formula & symmetry & system & theory & result \\
\hline
VPd2Au & P4/mmm & +1.5% uniaxial strain along [100], other dimensions held & DFT (PBEsol) & lowest zone-center optical phonon frequency (negative if imaginary) 74.88 cm^-1 \\
Ag1 N1 Ti3 & #194 & - & DFT (PBEsol) & lowest zone-center optical phonon frequency (negative if imaginary) 96.81 cm^-1; ab-plane electron-phonon resistivity at 300 K 81.33 μΩ-cm; ρ$_{c}$ (phonon-limited, 300 K) 45.64 μΩ-cm; EPC constant λ 0.422; mean free path of electrons at 300 K 2.936 nm \\
fluorite-type AuIn$_{2}$ & - & -0.75% uniaxial strain along [110] & SOGGA11 & lowest zone-center optical phonon frequency (negative if imaginary) 120.0 cm^-1 \\
3R-LaCuO$_{2}$ & - & +2% uniaxial strain along [11-20] & DFT (PBEsol) & lowest zone-center optical phonon frequency (negative if imaginary) 111.7 cm^-1 \\
tetragonal BaCa$_{2}$MgO & P4/mmm & on the lattice of BaSr2MgO & DFT (LDA) & lowest zone-center optical phonon frequency (negative if imaginary) -131.0 cm^-1 \\
Sn3Si6C & Imm2 & +1% biaxial strain in the (001) plane & PET-OMat-S (machine-learned potential) & lowest zone-center optical phonon frequency (negative if imaginary) 53.27 cm^-1 \\
wurtzite CdO & - & +1.5% biaxial strain in the (10-10) plane & DFT (r2SCAN) & lowest zone-center optical phonon frequency (negative if imaginary) 55.41 cm^-1 \\
tetragonal ordered K$_{0.5}$Rb$_{1.5}$PtH$_{2}$ & P$\bar{4}$m2 & - & DFT (r2SCAN) & lowest zone-center optical phonon frequency (negative if imaginary) 34.19 cm^-1; mean high-frequency relative permittivity 3.220; isotropically averaged refractive index n(λ → ∞) 1.794; optical birefringence (extraordinary minus ordinary) -0.018 \\
rhombohedral AgTaCl$_{6}$ & R$\bar{3}$ & - & hybrid DFT (HSE06) & lowest zone-center optical phonon frequency (negative if imaginary) 31.28 cm^-1 \\
tetragonal ordered Cd$_{0.25}$Hg$_{0.75}$Te & I$\bar{4}$2m & +4.5% shear strain between [001] and [110] & DFT (r2SCAN) & lowest zone-center optical phonon frequency (negative if imaginary) 17.61 cm^-1 \\
tetragonal Sc$_{2}$YAlN$_{4}$ & P4mm & - & DFT (r2SCAN) & lowest zone-center optical phonon frequency (negative if imaginary) -220.8 cm^-1 \\
tetragonal Co$_{2}$CuAl & I4/mmm & - & DFT (PBEsol) & lowest zone-center optical phonon frequency (negative if imaginary) 173.3 cm^-1 \\
orthorhombic Ca$_{2}$Al$_{2}$S$_{5}$ & Ima2 & - & DFT (PBEsol) & lowest zone-center optical phonon frequency (negative if imaginary) 55.14 cm^-1; mean high-frequency relative permittivity 5.813; isotropically averaged refractive index n(λ → ∞) 2.411 \\
orthorhombic Ba$_{2}$TiOS$_{3}$ & Immm & - & r2SCAN+D3(BJ) & lowest zone-center optical phonon frequency (negative if imaginary) -415.1 cm^-1 \\
tetragonal LaAsO$_{4}$ & I4$_{1}$/amd & - & hybrid DFT (HSE06) & lowest zone-center optical phonon frequency (negative if imaginary) 100.2 cm^-1 \\
InGa2P3 & I-4m2 & at 8 GPa & GFN1-xTB (tight binding) & lowest zone-center optical phonon frequency (negative if imaginary) 51.80 cm^-1 \\